1. additional phosphorus atom in the amorphous W₆₄B₂₀N₁₆ matrix, relaxation started from the biggest holes in the network, averaged over sites: RPBE on r²SCAN geometries (remark: the same calculation in r2SCAN missed its lab check; a learned potential made the glass; other atoms move most in some hops; single hops understate the barrier to diffusion) energy barrier of the most facile single hop 1.60 eV, solution energy at the transition state of the lowest-barrier hop (bulk P reference) 1.61 eV
2. germanium (Fd-3m), ordered alloy with S substituting for 1 of 16 Ge atoms, Ge₁₅S (F-43m), uncharged cell, pure shear stress on (111) along [11-2], other stresses zero: HSE06 on r²SCAN geometries (remark: not checked against measurements; earlier instabilities weren't tested) theoretical shear strength estimated at the r2SCAN peak-stress strain 4.73 GPa
3. zinc monoxide, nickel-for-zinc substitution (Ni_{Zn}), μ_tot(q = +1) = 3 μB, μ_tot(q = 0) = 2 μB: r2SCAN (remark: the carrier changes its orbital on the way; such barriers missed their lab check, and real ones can be far lower) Marcus barrier for electron capture in charge state +1 0.00 eV, classical hole trapping barrier from configuration-coordinate potential energy curves, defect charge 0 before capture 0.00 eV, nonradiative hole capture barrier in the Marcus approximation, charge state 0 before capture 0.00 eV
4. 4H-carborundum, nitrogen–oxygen complex (N_{C}–O_{C}), h and k C sites, moment 1 μB for q = 0 and 0 μB for q = -1, metastable structure for q = 0: DD-r²SCAN + one-dimensional multiphonon theory with HSE06 coupling (remark: one charge is never the lowest (negative U); it has rearranged away from the named sites; one vibration describes it poorly; from an extrapolated curve; such values missed their lab check badly, and real capture can be far faster) electron capture cross-section σn at 300 K via direct multiphonon emission, defect charge q = 0 before capture 3.6e-16 cm²
5. monoclinic hafnium(IV) oxide (P2₁/c), indium–copper complex (In_{Hf}–Cuᵢ), -1 charge state, S = 1/2, symmetry close to C1: PBEsol on HSE06 geometries (remark: this charge is never the stable one) combined contribution of all copper atoms to the net spin magnetisation 0.26 electrons, combined contribution of all hafnium atoms to the net spin magnetisation 0.35 electrons, combined contribution of all indium atoms to the net spin magnetisation 0.00 electrons, combined contribution of all oxygen atoms to the net spin magnetisation 0.39 electrons
6. single Ni adatom on Ag(111) with both in-plane lattice constants reduced by 1.5%: RPBE (remark: not checked against measurements) ΔE_hop, easy direction 0.048 eV
7. amorphous In-Zn-O with In:Zn = 1:2, hydroxyl's O at interstitial H (charge +1): LAK with a full core hole on r²SCAN geometries (remark: such values missed their lab check; a learned potential made the glass; some sites aren't minima in HSE06; some sites include a lasting rearrangement of the glass) ⟨E_onset⟩ of the O K edge (mean of 27 sites, σ_abs = 0.25 Mb, broadening 1 eV, aligned to exp. ZnO peak) 533.38 eV, minimum O K-edge absorption onset over 27 sites (cross-section threshold 0.25 Mb, 1 eV broadening, calibrated to the measured ZnO peak) 532.78 eV, photon energy at which the O K-edge absorption cross-section rises to 0.25 Mb (highest of 27 sites, 1 eV broadening, calibrated on the experimental ZnO peak) 533.94 eV, O K-edge NEXAFS onset scatter (1σ, N = 27 sites) 0.28 eV, photon energy at which the O K-edge absorption cross-section rises to 0.25 Mb (mean of the 3 sites where the absorber is bonded to 2 In, 1 eV broadening, calibrated on the experimental ZnO peak) 533.13 eV, mean O K-edge leading-edge position at 0.25 Mb for the 6 sites with 2 In and 1 Zn in the first coordination shell (1 eV broadening, calibrated to the experimental ZnO peak position) 533.40 eV
8. α-cristobalite SiO2(101) with 2.4 OSiMe3 and 2.4 OH per nm², band of the rock of CH3 bonded to Si (mixed with the Si-C stretch of CH3 bonded to Si; the 3rd highest in wavenumber of 3 such; one mode per cell) at the reacting site before the step O-H* + HfCl4 → O-HfCl3* + HCl, 1.6 nm² cell: r²SCAN+rVV10 (remark: one of several forms of this termination) contribution of the assigned motion to the band 54 %
9. Ca,Nb-codoped polar orthorhombic HfO₂ (Pca2₁) with 6.25% Ca and 12.5% Nb on the cation sites, zero stress, single Hf₂₆Nb₄Ca₂O₆₄ SQS cell, homogeneous polarization switching with polar and spacer layers interchanged: r2SCAN (remark: not checked against measurements) energy offset of the reversed-polarization state from the starting state, without dopant migration 4.7 meV per formula unit, half the switched polarization along c 50.8 μC/cm2
10. cubic gallium monophosphide (F-43m), fully relaxed (111)[11-2] shear deformation: r2SCAN τ_true at shear strain γ = 21% 6.90 GPa, τ_true at shear strain γ = 24.5% 7.47 GPa, τ_true at shear strain γ = 28% 7.86 GPa, τ_true at shear strain γ = 31.5% 8.08 GPa, τ_true at shear strain γ = 35% 8.23 GPa, τ_true at shear strain γ = 38.5% 8.32 GPa
11. reaction Rh(C2H4)2(acac)* → Rh(C2H4)(acac)* + C2H4* on Rh(211) precovered with 7.9 O per nm², 1.78 nm² cell, acac: acetylacetonate: harmonic transition-state theory on optB88-vdW//rev-vdW-DF2 (remark: the same calculation in rev-vdW-DF2 missed its lab check on clean surfaces' barriers; the surface itself rearranges; DFT didn't follow the whole path; may be too fast, as any rise to the separated fragments isn't counted) 200 °C forward rate constant, log10(k/s⁻¹) 0.5, 300 °C forward rate constant, log10(k/s⁻¹) 2.6, 400 °C forward rate constant, log10(k/s⁻¹) 4.2
12. monoclinic gallium sesquioxide, beryllium–tin complex (Be_{Ga}–Sn_{Ga}), +1 charge state, S = 1/2, on a 4-fold coordinated Ga site (mean Ga–O distance 1.84 Å) and a 6-fold one (mean Ga–O distance 2.00 Å), near-Cs symmetry: HSE06 combined contribution of all beryllium atoms to the net spin magnetisation -0.01 electrons, combined contribution of all gallium atoms to the net spin magnetisation -0.01 electrons, combined contribution of all oxygen atoms to the net spin magnetisation 1.02 electrons, combined contribution of all tin atoms to the net spin magnetisation 0.00 electrons